Compound & System & Method & Remark & Result \\
\hline
F-terminated amorphous Al$_{2}$O$_{3}$ (7.2 F nm⁻²) & reaction F* + aniline → NHPh* + HF, supercell area 1.11 nm², p$_{gas}$ = 10 Pa & transition-state theory on optB88-vdW//r2SCAN+rVV10 & r2SCAN+rVV10 missed its lab check on sticking probabilities; one patch of a glass that a learned potential made; the slab has a lower form & log10 of the reverse rate constant in s⁻¹ (250 °C) 12.0; log10 of the reaction probability per collision (250 °C) -7.8 \\
clean W(110) surface & reaction SiH3(NiPr2) → SiH2(NiPr2)* + H* (SiH3(NiPr2) = (diisopropylamino)silane) at a full inhibitor layer of (dimethylamino)trimethylsilane (bound by SiMe3(NMe2) → SiC5H14N* + ½ H2; 2.0 per nm²), supercell area 1.48 nm², p$_{gas}$ = 10 Pa & transition-state theory on r2SCAN+rVV10 & not checked against measurements; an unconfirmed saddle; other bonds change too; the inhibitors move aside, over an unknown barrier; with estimated vibrations & log10 of the reverse rate constant in s⁻¹ (250 °C) 3.5 \\
bare Ru(0001) & reaction Hf(MeCp)2Me(OMe) → C14H19HfO* + H* (by C-H scission; Hf(MeCp)2Me(OMe) = methoxo(methyl)bis(methylcyclopentadienyl)hafnium) at a full inhibitor layer of butanal (bound by butanal → C4H7O* + ½ H2; 3.8 per nm²), 1.57 nm² cell, gas at 10 Pa & transition-state theory on rev-vdW-DF2//r2SCAN+rVV10 & not checked against measurements; a product has no bond to the surface, and might desorb; the inhibitors move aside, over an unknown barrier; with estimated vibrations & log10 of the reverse rate constant in s⁻¹ (250 °C) 10.2 \\
bare TiN(100) & reaction MoCl5 → MoCl4* + Cl* at a full inhibitor layer of aniline (bound by aniline → C6H6N* + ½ H2; 4.5 per nm²), less one molecule per cell,, 1.78 nm² cell, gas at 10 Pa & transition-state theory on r2SCAN+rVV10 & not checked against measurements; from a constrained structure, not a true saddle; the top may be a constrained point on the way into the layer; with estimated vibrations & log10 of the reverse rate constant in s⁻¹ (400 °C) -9.3; log10 of the reaction probability per collision (400 °C) 0.0 \\
a-HfO$_{2}$ (6.7 OH/nm²) & reaction O-H* + Hf(MeCp)2Me(OMe) → O-Hf(MeCp)2Me* + MeOH (Hf(MeCp)2Me(OMe) = methoxo(methyl)bis(methylcyclopentadienyl)hafnium) at a full inhibitor layer of bis(dimethylamino)dimethylsilane (bound by SiMe2(NMe2)2 + H* → SiC4H12N* + C2H7N; 1.7 per nm²), supercell area 1.19 nm², p$_{gas}$ = 10 Pa & transition-state theory on ωB97M-V//r2SCAN+rVV10 & not checked against measurements; a product has no bond to the surface, and might desorb; a surface atom is drawn up, over an unknown barrier; from a constrained structure, not a true saddle; one patch of a glass that a learned potential made; with estimated vibrations & log10 of the reverse rate constant in s⁻¹ (250 °C) 7.9 \\
a-Ta$_{2}$O$_{5}$ (4.7 OH/nm²) & reaction [C2H3O2]* + MoCl5 → Cl* + [C2H3O2]MoCl4* at a full inhibitor layer of acetic acid (bound by AcOH + OH* → C2H3O2* + H2O; 3.9 per nm²), supercell area 1.27 nm², p$_{gas}$ = 10 Pa & transition-state theory on rev-vdW-DF2//r2SCAN+rVV10 & not checked against measurements; from a constrained structure, not a true saddle; in the adsorbed product the ligand only bridges to the surface; one patch of a glass that a learned potential made; other bonds change too; the slab has a lower form; with estimated vibrations & log10 of the reverse rate constant in s⁻¹ (400 °C) 8.0 \\
a-InGaZnO$_{4}$ (6.9 OH/nm²) & reaction O-H* + HfCl4 → O-HfCl3* + HCl, supercell area 1.16 nm², p$_{gas}$ = 10 Pa & transition-state theory on ωB97M-V//r2SCAN+rVV10 & r2SCAN+rVV10 missed its lab check on sticking probabilities; one patch of a glass that a learned potential made; the slab has a lower form & log10 of the reverse rate constant in s⁻¹ (250 °C) 10.3; log10 of the reaction probability per collision (250 °C) 0.0 \\
bare Cu(111) & reaction HfCl4 → HfCl3* + Cl* at a full inhibitor layer of hexanethiol (bound by HexSH → C6H13S* + ½ H2; 6.1 per nm²), 1.48 nm² cell, gas at 10 Pa & transition-state theory on optB88-vdW//r2SCAN+rVV10 & not checked against measurements; a product has no bond to the surface, and might desorb; an inhibitor lifts off the surface, over an unknown barrier; from a constrained structure, not a true saddle; includes a rearrangement of the surface; the inhibitors move aside, over an unknown barrier; the top may be a constrained point on the way into the layer; with estimated vibrations & log10 of the reverse rate constant in s⁻¹ (250 °C) 2.3 \\